First-principles data

tetragonal intermetallic MnFeNi6 (space group P4/mmm), (001) biaxial strain, ε = +2.4%
functional: DFT (PBE)
magnetic moment: 1.25 μB per atom

ordered chalcopyrite SnZnP2, uniaxially strained by +1.5% along [001]
functional: SevenNet-0 (machine-learned potential)
E(ε) − E(0): 0.888 meV per atom
σ_uniaxial (tensile > 0): 0.816 GPa

trigonal GaIn3Te2Se2 (space group P3m1)
functional: PBE+D3(BJ)
lowest Γ-point phonon frequency excluding acoustic modes (imaginary reported as negative): 18.63 cm-1

alpha-Ge3N4
functional: HSE06@PBE
calculated direct gap Eg,dir: 3.732 eV